| Crystal | Symmetry | Method | Result |
|---|---|---|---|
| Hf2Rh5AlB2 | P4/mbm | DFT-r2SCAN | density of states at the Fermi level 0.40 per eV per atom |
| C12H19BiN2O4S | Pc, #7 | r²SCAN+rVV10 | Bi-site Vzz -151 ×10²¹ V/m²; bismuth electric field gradient (EFG) asymmetry parameter 0.23; abs(CQ) for Bi 1541 MHz; Bi NQR frequency ν_NQR (highest line) 256 MHz; S-site Vzz -3.32 ×10²¹ V/m²; sulfur electric field gradient (EFG) asymmetry parameter 0.78 |
| Ba5AgSi2 | I4/mcm, #140 | DFT-r2SCAN | total magnetic moment per atom 0.06 μ_B/atom |
| TaRh6Pt5 | Cmmm, #65 | DFT-r2SCAN | average interband dielectric loss factor ε″ over the 800–2500 nm band 76 |
| NiRhAs4 | P21/c | DFT-r2SCAN | ε″ (interband, 3 eV) 19; ε″ (interband, 5 eV) 9.8 |
| CaRh4P3 | P4/mmm, #123 | DFT-r2SCAN | density of states at the Fermi level 0.35 per eV per atom |
| BaPt4Ga2 | P42/mnm | DFT-r2SCAN | color coordinate L* 79; a* value 3; colour coordinate b* 1; chroma (C*ab) 3 |
| TlHSeO4 | P21/m | DFT-r2SCAN | hole effective mass along a 1.4 m_0; b-axis hole mass mh,b 1.5 m_0; effective mass of holes along c* 21 m_0 |
| C36 TaCo2 | P63/mmc, #194 | DFT-r2SCAN | Fermi-level density of states g(EF) in the presence of SOC 1.25 per eV per atom; cohesive energy with SOC 5.69 eV/atom |
| FeCo3 | Fm-3m, #225 | DFT-r2SCAN | 400–700 nm absorption cross section per volume of a sphere in water in the small-particle limit 16 μm²/μm³; 700–1350 nm absorption cross section per volume of a sphere in water in the small-particle limit 5.7 μm²/μm³ |
| Fe5Nb(PO4)6 | P1 | r²SCAN+U | Nb-site Vzz 1.72 ×10²¹ V/m²; niobium electric field gradient (EFG) asymmetry parameter 0.57; abs(CQ) for Nb 13.3 MHz; Nb NQR frequency ν_NQR (highest line) 2.16 MHz |
| Sc2MnAg | P4/mmm, #123 | DFT-r2SCAN | Sc-site Vzz 0.57 ×10²¹ V/m²; scandium electric field gradient (EFG) asymmetry parameter 0.00; abs(CQ) for Sc 3.03 MHz; Sc NQR frequency ν_NQR (highest line) 0.649 MHz; Mn-site Vzz 2.56 ×10²¹ V/m²; manganese electric field gradient (EFG) asymmetry parameter 0.00 |
| CoRhPd | Cmcm, #63 | DFT-r2SCAN | Co-site Vzz -2.60 ×10²¹ V/m²; cobalt electric field gradient (EFG) asymmetry parameter 0.53; abs(CQ) for Co 26.4 MHz; Co NQR frequency ν_NQR (highest line) 5.49 MHz; Rh-site Vzz 2.73 ×10²¹ V/m²; rhodium electric field gradient (EFG) asymmetry parameter 0.56 |
| Cs2NaCrBr6 | P-3m1, #164 | DFT-HSE06 | theoretical minimum direct band gap 3.19 eV |
| V12CoSi3 | Pmmm, #47 | DFT-r2SCAN | elastic tensor component C11 356 GPa; elastic tensor component C12 135 GPa; elastic tensor component C13 138 GPa; elastic tensor component C22 374 GPa; elastic tensor component C23 124 GPa; elastic tensor component C33 384 GPa |
| La2ZnO2 | I4/mmm | DFT-r2SCAN | real part of the dielectric function at 633 nm 2.2; imaginary part of the dielectric constant at a wavelength of 633 nm 2.0 |